First-principles data

1. tetragonal Fe₅GeB₂ in I4/mcm: r2SCAN theoretical density 7.56 g cm⁻³, energy above the convex hull of competing phases 37 meV per atom, E_coh 5.10 eV/atom, density of states at the Fermi energy 0.47 per eV per atom
2. In11TiW12O48 in Cmmm: HSE06 theoretical density 8.30 g cm⁻³, energy above the convex hull of competing phases 78 meV per atom
3. hexagonal Ti in P6/mmm: r2SCAN theoretical density 4.64 g cm⁻³, energy above the convex hull of competing phases -1 meV per atom, E_coh 4.69 eV/atom, density of states at the Fermi energy 0.72 per eV per atom; vs measured: Ti (P63/mmc): cohesive energy 4.86 eV per atom (0 K); Ti (hcp, P63/mmc): density 4.507 g/cm³ (293 K)
4. tetragonal La₃Ru₂B₂N₃ in I4/mmm: r2SCAN theoretical density 7.60 g cm⁻³, energy above the convex hull of competing phases 12 meV per atom, E_coh 6.25 eV/atom, density of states at the Fermi energy 0.34 per eV per atom
5. layered perovskite NaYTiO₄ in Pbcm: r2SCAN theoretical density 4.27 g cm⁻³, energy above the convex hull of competing phases 23 meV per atom, E_coh 6.29 eV/atom
6. Zr₃InC₂ MAX phase: r2SCAN theoretical density 6.86 g cm⁻³, energy above the convex hull of competing phases -14 meV per atom, E_coh 6.70 eV/atom, density of states at the Fermi energy 0.25 per eV per atom
7. cubic ScHf₃N₄ (scandium hafnium nitride) in Pm3̄m: r2SCAN theoretical density 11.53 g cm⁻³, energy above the convex hull of competing phases 12 meV per atom, density of states at the Fermi energy 0.25 per eV per atom
8. monoclinic Zn₂Sn₂AsP₃ in C2: r2SCAN+rVV10 theoretical density 4.84 g cm⁻³, energy above the convex hull of competing phases 2 meV per atom, E_coh 3.26 eV/atom
9. VFe2B4 in Immm: r2SCAN theoretical density 6.13 g cm⁻³, energy above the convex hull of competing phases 3 meV per atom, E_coh 6.02 eV/atom, density of states at the Fermi energy 0.38 per eV per atom
10. rhombohedral Bi₁₅Sc₁₆TaS₄₈ (bismuth scandium tantalum sulfide) in R3: HSEsol theoretical density 5.03 g cm⁻³, energy above the convex hull of competing phases 71 meV per atom
11. monoclinic AgCdInS₃ (silver cadmium indium sulfide) in Cm: r2SCAN+rVV10 theoretical density 4.86 g cm⁻³, energy above the convex hull of competing phases 20 meV per atom, E_coh 3.34 eV/atom
12. tetragonal Mo₆AlGe (molybdenum aluminum germanide) in P4̄m2: r2SCAN theoretical density 9.30 g cm⁻³, energy above the convex hull of competing phases 5 meV per atom, E_coh 5.37 eV/atom, density of states at the Fermi energy 0.50 per eV per atom
13. trigonal Ti₃O (titanium oxide) in P3̄1c: r2SCAN+rVV10 theoretical density 4.94 g cm⁻³, energy above the convex hull of competing phases 7 meV per atom, E_coh 5.96 eV/atom, density of states at the Fermi energy 0.52 per eV per atom
14. orthorhombic TlCdI₃ (thallium cadmium iodide) in Pnma: r2SCAN theoretical density 6.16 g cm⁻³, energy above the convex hull of competing phases 5 meV per atom, E_coh 2.12 eV/atom
15. Zn2Sn2SbAs3 in C2: r2SCAN+rVV10 theoretical density 5.62 g cm⁻³, energy above the convex hull of competing phases 14 meV per atom, E_coh 2.98 eV/atom
16. tetragonal Ba₃Er₂O₅Cl₂ in I4/mmm: r2SCAN theoretical density 6.25 g cm⁻³, energy above the convex hull of competing phases -5 meV per atom
17. orthorhombic ErVO₃: r2SCAN+U theoretical density 8.05 g cm⁻³, energy above the convex hull of competing phases -36 meV per atom
18. tetragonal intermetallic Fe₁₁Os₅ in P4/mmm: r2SCAN theoretical density 12.84 g cm⁻³, energy above the convex hull of competing phases 84 meV per atom, E_coh 5.66 eV/atom, density of states at the Fermi energy 0.55 per eV per atom
19. monoclinic Ca₂VWO₆ (calcium vanadium tungsten oxide) in P2₁/c: r2SCAN theoretical density 5.92 g cm⁻³, energy above the convex hull of competing phases -12 meV per atom, E_coh 6.29 eV/atom
20. triclinic Cu₁₅VMo₈O₃₂ (copper vanadium molybdenum oxide) in P1: r2SCAN theoretical density 4.85 g cm⁻³, energy above the convex hull of competing phases 106 meV per atom, E_coh 4.95 eV/atom
21. tetragonal Cd₂OTe in I4̄2d: r2SCAN theoretical density 6.43 g cm⁻³, energy above the convex hull of competing phases 125 meV per atom, E_coh 2.60 eV/atom
22. In2Si2O7 in Fd-3m: r2SCAN theoretical density 6.30 g cm⁻³, energy above the convex hull of competing phases 113 meV per atom, E_coh 5.49 eV/atom; vs measured: In2Si2O7 (C2/m): density 5112 kg/m³
23. hexagonal intermetallic Zr₅NiSn₃ in P6₃/mcm: PBEsol theoretical density 7.87 g cm⁻³, energy above the convex hull of competing phases 9 meV per atom, density of states at the Fermi energy 0.90 per eV per atom
24. monoclinic intermetallic CoAl₆ in C2/c: r2SCAN theoretical density 3.56 g cm⁻³, energy above the convex hull of competing phases 54 meV per atom, E_coh 3.92 eV/atom, density of states at the Fermi energy 0.35 per eV per atom
25. rhombohedral Zr₃₀GaSn₁₈Si₅ (zirconium gallium tin silicide) in R3̄m: r2SCAN theoretical density 7.34 g cm⁻³, energy above the convex hull of competing phases 0 meV per atom, E_coh 5.50 eV/atom, density of states at the Fermi energy 0.50 per eV per atom
26. orthorhombic intermetallic MnFe₁₄Ga in Cmmm: r2SCAN theoretical density 7.85 g cm⁻³, energy above the convex hull of competing phases 37 meV per atom, E_coh 4.46 eV/atom, density of states at the Fermi energy 0.71 per eV per atom
27. rhombohedral Sb₃AsTe₃ in R3m: r2SCAN theoretical density 6.21 g cm⁻³, energy above the convex hull of competing phases 35 meV per atom, E_coh 2.52 eV/atom
28. cubic AgIr₂S₄ (silver iridium sulfide) in Fd3̄m: r2SCAN theoretical density 7.95 g cm⁻³, energy above the convex hull of competing phases 20 meV per atom, E_coh 4.55 eV/atom, density of states at the Fermi energy 0.75 per eV per atom
29. TiS in P63/mmc: r2SCAN theoretical density 4.48 g cm⁻³, E_coh 5.40 eV/atom, density of states at the Fermi energy 0.706 per eV per atom; vs measured: density 4.46 g/cm³
30. LiSrP in P63/mmc: r2SCAN theoretical density 3.13 g cm⁻³, energy above the convex hull of competing phases -69 meV per atom, E_coh 3.41 eV/atom
31. LaAg2Bi2 in Cmcm: r2SCAN+rVV10 theoretical density 9.93 g cm⁻³, energy above the convex hull of competing phases 32 meV per atom, E_coh 3.66 eV/atom, density of states at the Fermi energy 0.26 per eV per atom
32. MgS2O7 in P-1: r2SCAN theoretical density 2.46 g cm⁻³, energy above the convex hull of competing phases -72 meV per atom, E_coh 4.54 eV/atom